Computed values

Q: What does r²SCAN give for Na4Sr4Ti3GeRu4O24 in P-43m?
A: The net magnetic moment per magnetic atom with unconstrained spin directions is 0.00 Bohr magnetons.

Q: What does r²SCAN give for In4NaO14Ru3 in C2?
A: The net magnetic moment per magnetic atom with unconstrained spin directions is 0.00 Bohr magnetons.

Q: What does r2SCAN+U give for Co5Cu2O8 in P2/m?
A: The net magnetic moment per magnetic atom with unconstrained spin directions is 0.00 Bohr magnetons.

Task: estimate the r2SCAN+rVV10 result for CrPS4 in C2/m.
Answer: net magnetic moment per magnetic atom with unconstrained spin directions 0.00 Bohr magnetons

Task: estimate the r2SCAN+U result for Mn2MoO6 in Cm.
Answer: net magnetic moment per magnetic atom with unconstrained spin directions 4.00 Bohr magnetons

Q: What does r2SCAN+U give for Cu2O7Th2 in Fd-3m?
A: The net magnetic moment per magnetic atom with unconstrained spin directions is 0.00 Bohr magnetons.

Q: What does r²SCAN give for K4O24PtRu4Sr4Ti3 in P-43m?
A: The net magnetic moment per magnetic atom with unconstrained spin directions is 1.50 Bohr magnetons.

Task: estimate the r²SCAN result for Ba3Ir2O12SrZn2 in Pn-3m.
Answer: net magnetic moment per magnetic atom with unconstrained spin directions 0.00 Bohr magnetons

Q: What does r2SCAN+U give for Cu3O6Sc in Cmmm?
A: The net magnetic moment per magnetic atom with unconstrained spin directions is 0.00 Bohr magnetons.

Q: What does r²SCAN give for La5O12Ta2 in C2/m?
A: The net magnetic moment per magnetic atom with unconstrained spin directions is 0.00 Bohr magnetons.

Q: What does r2SCAN+U give for Cu2FeO7Rh3 in P6_3/mmc?
A: The net magnetic moment per magnetic atom with unconstrained spin directions is 0.00 Bohr magnetons.

Q: What does r2SCAN+U give for V3MoO6 in R3?
A: The net magnetic moment per magnetic atom with unconstrained spin directions is 0.00 Bohr magnetons.